DFT results

formula & symmetry & case & experiment & theory & remark & result \\
\hline
FeMg₂Os₂Ru₃Si₈ & P1̄ & - & - & r²SCAN+rVV10 & - & shear modulus 125 GPa; Young's modulus 311 GPa \\
cadmium zinc iodide Cd₂Zn₃I₈ & P2₁/m & - & - & DD-r²SCANH with spin-orbit coupling & - & excess of the least direct gap over the band gap by DD-r2SCANH 0.00 eV \\
palladium indium telluride PdInTe₂ & P3̄m1 & - & - & r²SCAN+rVV10 & - & net magnetic moment 0.00 μB/atom \\
gallium aluminum nitride Ga₃AlN₄ & Cmcm & - & - & DFT-HSE06 & - & formation energy -0.75 eV/atom \\
indium molybdenum sulfide In₃Mo₂S₇ & P6̄ & - & - & optB86b-vdW & - & density 4.65 g/cm³; energy above competing phases 39 meV/atom \\
(021) B₄O₈Th surface & C2/m & - & - & DFT-r2SCAN & - & surface energy 0.65 J/m2 \\
AsCaCdHO₅ & P2₁2₁2₁ & - & - & DFT-r2SCAN & - & volume 12.4 Å³/atom \\
silver copper oxide AgCu₃O₄ & Pmmm & - & - & DFT-r2SCAN & - & bulk modulus 137 GPa \\
Ti13W2O32 & C2 & - & - & r²SCAN+rVV10 & - & volume 10.5 Å³/atom \\
α-Bi₂O₃ & - & - & Bi2O3 (β (tetragonal)): Young's modulus = 90 GPa (490 nm film on fused quartz, (021) oriented, nanoindentation) & r²SCAN+D4 & - & shear modulus 32 GPa; Young's modulus 83 GPa \\
C₃N₁₂Y₈ & P2₁/m & - & - & DFT-HSE06 & - & formation energy -1.30 eV/atom \\
Mn3SnBi & R-3m & - & - & DFT-r2SCAN & - & formation energy 0.04 eV/atom \\
CoTa₂F₁₂·2H₂O & P1̄ & - & - & r²SCAN+U+rVV10 & - & density 4.42 g/cm³; energy above competing phases 11 meV/atom \\
cesium zinc gallium selenide CsZn₄Ga₅Se₁₂ & P1 & (111̄) surface plane & - & r²SCAN+rVV10 & - & surface energy 0.54 J/m2 \\
rhodium copper zinc germanide Rh₂Cu₂Zn₂Ge & I4/mmm & - & - & r²SCAN+rVV10 & - & computed band gap 0.00 eV \\
Cu16InB15S32 & P-4 & - & - & B3LYP & - & formation energy -0.43 eV/atom \\
S₂Si & P4₂/nmc & - & - & r²SCAN+rVV10 & - & shear modulus 23 GPa; Young's modulus 56 GPa \\
(0001) AlSSi₂ surface & R3̄m & - & - & DFT-r2SCAN & - & ionization energy 4.61 eV \\
cesium scandium fluoride CsScF₄ & P6̄2m & - & - & DFT-HSE06 & - & computed band gap 8.95 eV \\
tungsten germanide W₃Ge & Cmcm & - & - & DFT-r2SCAN & - & formation energy 0.19 eV/atom \\
gahnite (Al₂O₄Zn) & - & - & formation enthalpy = -2071.1 kJ/mol (cubic, 298 K) & DFT-r2SCAN & - & formation energy -2.91 eV/atom \\
La-Ni-Ga compound LaNiGa₃ & I4mm & (112) surface plane & - & DFT-r2SCAN & - & adsorption energy of whole H2O in r2SCAN -0.75 eV \\
HgO₆Sb₂ & P3̄1m & - & - & r²SCAN+D4 & - & shear modulus 36 GPa; Young's modulus 99 GPa \\
lutetium hafnium zirconium nitride LuHf₂ZrN₅ & Cmcm & (130) surface plane & - & DFT-r2SCAN & may be polar & surface energy 1.90 J/m2 \\
PbMgO3 & R3c & - & - & DFT-r2SCAN & - & density 7.70 g/cm³; energy above competing phases -11 meV/atom; cohesive energy 4.40 eV/atom \\
Ag-Hg compound AgHg & P4/nmm & - & - & DFT-PBEsol & - & formation energy 0.02 eV/atom \\
Sr3Ge2Sb4 & P21/c & - & - & r²SCANh & - & net magnetic moment 0.00 μB/atom \\
Ca₃PbSSe₃ & Pm3̄m & - & - & r²SCAN+rVV10 & - & volume 26.1 Å³/atom \\
Ca5Zn7Mo6O30 & P-1 & - & - & DFT-HSE06 & - & computed band gap with spin-orbit coupling 4.09 eV \\
samarium uranium nitride SmUN₂ & R3̄m & - & - & DFT-r2SCAN & - & volume 15.4 Å³/atom \\
AlO(OH) & I4/m & - & AlO(OH) (boehmite, Cmcm): formation enthalpy = -983.57 kJ/mol, or -2.5485 eV/atom (298 K) & DFT-r2SCAN & - & formation energy -2.43 eV/atom \\
F₁₂H₁₂N₃NaSn₄ & P1 & - & - & DFT-r2SCAN & - & density 3.16 g/cm³; energy above competing phases 8 meV/atom; cohesive energy 3.72 eV/atom \\